DFT results

At the r2SCAN level, Ca1 Ge1 Hf1 O5 (space group C2/c) (+1% isotropic strain within the (001) plane) shows a longest distance from Ca to its first shell of neighbours of 2.759 Å and a strain normal to the (001) plane of -0.735 %.
At the HISS level, Mg3Hf4Zr2 (space group P-1) (at 4 GPa) shows a density of states within about 0.2 eV of the Fermi level of 0.366 states/eV per atom.